First-principles data

When Pd$_{3}$PtSi$_{4}$ [Pm, No. 6] is calculated with DFT (LDA) (remark: doubtful: it includes the strain energy of another functional's geometry), the heat of formation is -0.64 eV atom⁻¹.